{"compound": "Be2Si2As3P", "space_group": "Pm", "method": "PBEsol", "VRH shear modulus G [GPa]": 57.85, "isotropic Young's modulus in the Voigt–Reuss–Hill (VRH) scheme [GPa]": 140.5, "maximum phonon frequency at Γ (simulation cell) [cm-1]": 595.3, "enthalpy of mixing ΔH_mix from the Pmn21 end members BeSiP2 and BeSiAs2 [meV per atom]": 2.084, "isotropic Poisson ratio (VRH)": 0.214, "polycrystalline longitudinal sound velocity [km s⁻¹]": 6.524}